Q: What does PET-OMAD-S (machine-learned potential) give for the W-Ru-Al compound W2Ru5Al (Amm2) (remark: without LO-TO splitting)?
A: The maximum zone-center phonon frequency (no LO-TO splitting) is 358 1/cm.